First-principles data

Ga2La in P6/mmm, under uniaxial strain of -2% in the [1-100] direction by SG4 → lowest optical phonon at the zone centre (negative if imaginary) 66.40 cm⁻¹
HgSiS in P3m1 by RPA@r2SCAN → energy of formation -0.11 eV per atom